Formula & Space group & Case & Functional & Remark & Result \\
\hline
gas-phase reaction SiH3(nBu) → SiH4 + C4H8 & - & C4H8: 1-butene & ωB97M(2)//PBE0-D3(BJ) & not checked against measurements & reaction enthalpy at 298 K 115.3 kJ/mol \\
CH3CH2I adsorbed on the Ru(0001) surface & - & - & RPBE//rev-vdW-DF2 & the same calculation in rev-vdW-DF2 missed its lab check on binding energies & harmonic free energy of adsorption at 10 Pa (200 °C) 0.77 eV; harmonic free energy of adsorption at 10 Pa (300 °C) 1.01 eV; harmonic free energy of adsorption at 10 Pa (400 °C) 1.25 eV \\
unsupported (101) nanosheet comprising 8 cationic layers of orthorhombic Pca21-ZrO2 & - & polarization along the c axis, (1×2) surface cell, 1 O²⁻ added to the positive side and 1 removed from the negative side per 74 Å² & LDA on r2SCAN+rVV10 geometries & not checked against measurements & surface energy (mean of both faces) 1.86 J/m²; energy relative to the bulk monoclinic (P21/c) phase 577.2 meV per cation; energy of the crystal that it was cut from relative to the bulk monoclinic (P21/c) phase 40.1 meV per cation; energy change from the bare film (per pair of charges put on the faces, negative if favorable) -1.539 eV; vacuum level at the polarization's positive face minus that at its negative face 0.36 eV \\
zinc-blende InAs & - & substitutional carbon on the indium site & DFT-HSE06 & a further charge may be stable; this method missed its lab check & highest stable charge 1 e; lowest stable charge 0.00 e \\
dissociative attachment process e + HOCO → H⁻ + CO2 in the gas phase & - & parent molecule: hydroxyformyl radical & r2SCAN-D4//ωB97X-D3(BJ) & not checked against measurements & thermochemical threshold energy at 0 K -0.68 eV \\
a 3-atom Co cluster on TiN(111), with a full layer of NH in the places of the next N & - & lowest flat-lying form & r2SCAN+rVV10 & an idealized termination & shortest Co-Co distance within the cluster 2.47 Å; shortest distance to a surface N atom 1.87 Å; net Bader charge on the cluster 1.16 e; net Hirshfeld spin moment on the cluster 0.0 μB; adhesion energy against the free cluster frozen in this shape (positive if bound) 5.94 eV \\
H replacing O in amorphous Al2O3 between molybdenum (110) electrodes & - & N = 8.9×10¹³ cm⁻², 0.9 Å from the electrode's outermost plane at interface 1, site with 1 Al and 3 Mo bonds & DFT-HSE06 & one site in one model; the defect moves or rebonds away from this site; includes a wider rearrangement of the stack; not checked against measurements & formation energy at the electrode's Fermi level (against H2 molecules and O2 molecules) 3.39 eV \\
ordered Na0.5Li2.5Sn2 & R3m & r2SCAN-relaxed structure & LAK & - & ballistic conductance per area (across the (0001) plane) 0.184 ×10¹⁵ S/m²; ballistic conductance per area (across the (10-10) plane) 0.212 ×10¹⁵ S/m²; ballistic conductance per area (across the (11-20) plane) 0.214 ×10¹⁵ S/m²; ballistic conductance per area (across the (10-11) plane) 0.209 ×10¹⁵ S/m² \\
O vacancy with added N near the interface of amorphous HfO2 on monolayer WSe2 & - & 2.0 angstroms inside the HfO2 (amorphous) from interface 1 & HSE06+D3(BJ) & one site in one model; a metastable level; includes a wider rearrangement of the stack; this method missed its lab check & transition level above valence band of monolayer WSe2 (+1/0) 0.63 eV \\
CoSi growth on Co/Si-terminated CoSi(100) by thermal ALD with sequential pulses of Co(iPr2DAD)2 and SiH2I2 & - & doses: 10 Pa for 2 s then 100 Pa for 10 s, with 5 s purges, iPr-dad: 1,4-diisopropyl-1,4-diazabutadiene & a mean-field microkinetic model on r2SCAN+rVV10//rev-vdW-DF2 (worse than guessing on published processes) & this model missed its lab check; growth from the precursor alone may be false; the model has no sink for the precursor's carbon, so any that stays limits growth; some by-products' volatility is assumed; the slab's lower magnetic state isn't used; no growth of CoSi, with solid SiC favoured; that may be false, as this functional puts deposition too far uphill & net Co growth per cycle (300 °C) 0.00 atoms/nm²; net Si growth per cycle (300 °C) 0.00 atoms/nm²; net Co growth per cycle (400 °C) 0.013 atoms/nm²; net Si growth per cycle (400 °C) 0.027 atoms/nm² \\
a free-standing (001) film of 6 cation layers cut from monoclinic (P21/c) HfO2 & - & at -1.5% biaxial strain, bare & one-shot HSE06 on r2SCAN+rVV10 orbitals and geometries & not checked against measurements; the k-mesh can miss a band edge & ionisation energy (mean of both faces) 8.33 eV; electron affinity (mean of both faces) 2.87 eV; calculated band gap (counting any surface states) 5.46 eV \\
otherwise H-saturated Si(110) surface & - & band of the bend of SiH bonded to two Cl and Si (the higher in wavenumber of 2 such; one mode per cell) at the reacting site after the step SiHCl3(g) → SiHCl2* + Cl* (at two bonded surface atoms (bare Si and bare Si)), 1.3 nm² surface cell & r2SCAN+rVV10 & the product may have lower forms & harmonic wavenumber 804 cm-1; harmonic wavenumber with D in place of H 589 cm-1 \\